Simulation summary

| formula | space group | system | method | result | expt. |
|---|---|---|---|---|---|
| K₃NiFeO₄ | Cmcm, no. 63 | - | PBE+U | lattice parameter a 6.177 Å; b 9.164 Å; unit cell dimension c 10.79 Å | - |
| NaPd₃ | I4/mmm, no. 139 | +2% (001) biaxial strain | DFT-PBEsol | lattice parameter a 4.019 Å; unit cell dimension c 7.695 Å; volumetric mass density 9.143 g/cm³; mean nearest-neighbor separation 2.782 Å; minimum distance from Pd to its nearest neighbors 2.782 Å; distance from Pd to its farthest first-shell neighbor 2.842 Å | - |
| ordered In₀.₅Ga₀.₅P₀.₅Sb₀.₅ | Pmm2, no. 25 | +1.6% (010) biaxial strain | DFT-PBEsol | lattice parameter a 4.253 Å; b 4.214 Å; unit cell dimension c 6.126 Å; volumetric mass density 5.102 g/cm³; mean nearest-neighbor separation 2.540 Å; minimum distance from Sb to its nearest neighbors 2.628 Å | - |
| Ag | C2/m | -1.2% biaxial strain in the (001) plane | DFT-PBE | lattice parameter a 4.063 Å; b 4.119 Å; unit cell dimension c 2.914 Å; volumetric mass density 10.16 g/cm³; mean nearest-neighbor separation 2.893 Å; minimum distance from Ag to its nearest neighbors 2.893 Å | unstrained Ag (cubic close-packed, Fm-3m): density = 10.5 g/cm³ |